DFT results

When Fe2Co7Pt3 (Cm) is calculated with HSE12s, the total magnetic moment per atom is 1.8 μ_B/atom.